Simulation summary

crystal  space group  functional  computed smallest valence-to-conduction band separation at the same k-point [eV]
LaIrO₃  Cmcm  hybrid DFT (HSE06)  2.42